DFT results

[HISS] Ge on Si's site with added H near the interface of nitrided SiO2 on the polar faces of 4H-SiC, Si-face 4H-SiC(0001)/nitrided SiO2 interface 1, 3.2 Å on the 4H-SiC side (remark: one site in one model; a metastable level in HSE06; the same calculation in HSE06 missed its lab check): +1/0 trap level above the valence band edge of 4H-SiC = 2.59 eV, 0/-1 trap level above the valence band edge of 4H-SiC = 2.26 eV